amorphous InGaZnO4 of low density (5.53 g/cm³), Ga atom (bonded to 4 O at 1.81 to 1.90 Å), defect-free, quenched sample 6 by r2SCAN with semicore states (remark: such values missed their lab check; a learned potential made the glass; the sign means little, as η is near 1) => gallium-71 quadrupolar coupling C_Q 22.2 MHz